DFT results

We ran RPA+ on r2SCAN's orbitals on He migration by the interstitial mechanism in ZrO2 (monoclinic, charge 0) (remark: this method missed its lab check) and found that its (1 0 0) in-plane migration barrier is 1.67 eV.